Q: What does r²SCAN give for an O atom (bonded to 2 In and 1 Ga; 3.54 Å from the defect) at an O vacancy holding two H (charge 0; as one H on metal and a hydroxyl; the missing O was bonded to 3 In; nearest metals In at 2.0 Å, In at 2.1 Å, In at 2.3 Å, Zn at 3.0 Å and Zn at 3.2 Å) in InGaZnO4 (amorphous) (remark: not checked against measurements; a learned potential made the glass; it may ionize in a larger cell; includes a lasting rearrangement of the glass; with the core hole its sign may differ)?
A: The O 1s XPS binding energy shift (initial-state approximation) referenced to the mean of all O sites in the defect-free film is -0.02 eV and the initial-state ΔBE(O 1s) vs. the same atom without the defect is 0.37 eV.